Calculated properties

With GFN1-xTB (tight binding), we obtain for TiV₂C₂N (C2) a mean atomic volume of 8.7 Å³/atom.